Crystal	Symmetry	System	Functional	Result
C1 P1 V3	No. 63	-1% biaxial strain parallel to (001)	r2SCAN meta-GGA	volume 11.1 Å³/atom
Zr5Se8Te2	P3m1	-3% biaxial strain in the (0001) plane, other dimensions held	r2SCAN+rVV10	mean distance to the nearest neighbour 2.698 Å; shortest distance from Se to its first shell of neighbours 2.649 Å; longest distance from Se to its first shell of neighbours 2.679 Å